First-principles data

With AMSET (on r2SCAN's bands), we obtain for trigonal BaSr2O3 (P-3m1) (wavelength: 248, thickness: 2000, diameter: 80, bias: 5, gap: G0W0, bands: semilocal) an electron mobility (μe) in the PD of 30.2 cm2/V·s and a photodiode hole mobility μh of 4.4 cm2/V·s.
Calculations on trigonal MgZn4Te5 (P3m1) with AMSET (on r2SCAN's bands) yield an electron mobility (μe) in the PD of 484.9 cm2/V·s and a photodiode hole mobility μh of 57.2 cm2/V·s.
With AMSET (on r2SCAN's bands), we obtain for orthorhombic MgGeN2 (Pna2_1) an electron mobility (μe) in the PD of 633.5 cm2/V·s and a photodiode hole mobility μh of 58.7 cm2/V·s.
With AMSET (on HSE06's bands), we obtain for monoclinic KSbP2S6 (P2_1) an electron mobility (μe) in the PD of 1.5 cm2/V·s and a photodiode hole mobility μh of 4.4 cm2/V·s.
Calculations on wurtzite ZnTe with AMSET (on r2SCAN's bands) yield an electron mobility (μe) in the PD of 730.0 cm2/V·s and a photodiode hole mobility μh of 68.7 cm2/V·s.
Calculations on triclinic KSb2Se4 (P-1) (wavelength: 780, thickness: 2500, diameter: 30, bias: 5, gap: HSE06, bands: semilocal, hole mobility: 5, permittivity: 16) with AMSET (on r2SCAN's bands) (remark: with an input set by hand) yield an electron mobility (μe) in the PD of 19.1 cm2/V·s.
Calculations on BaZn2(BO3)2 (P212121) with AMSET (on r2SCAN's bands) yield an electron mobility (μe) in the PD of 15.6 cm2/V·s and a photodiode hole mobility μh of 0.1 cm2/V·s.
With AMSET (on r2SCAN's bands), we obtain for cubic Sc4C3 (I-43d) an electron mobility (μe) in the PD of 247.2 cm2/V·s and a photodiode hole mobility μh of 745.8 cm2/V·s.
Calculations on monoclinic RuSbS (P2_1/c) with AMSET (on r2SCAN's bands) yield an electron mobility (μe) in the PD of 28.6 cm2/V·s and a photodiode hole mobility μh of 98.1 cm2/V·s.
Calculations on LiBa4CuO4(CO3)2 (I-42m) (wavelength: 170, thickness: 2000, diameter: 50, bias: 3, gap: HSE06, bands: semilocal) with AMSET (on r2SCAN's bands) yield an electron mobility (μe) in the PD of 2.6 cm2/V·s and a photodiode hole mobility μh of 1.9 cm2/V·s.
Calculations on monoclinic SrGa4O7 (C2/c) with AMSET (on r2SCAN's bands) yield an electron mobility (μe) in the PD of 40.3 cm2/V·s and a photodiode hole mobility μh of 1.9 cm2/V·s.
With AMSET (on r2SCAN's bands), we obtain for tetragonal GeSe2 (I-42d) an electron mobility (μe) in the PD of 25.7 cm2/V·s and a photodiode hole mobility μh of 26.6 cm2/V·s.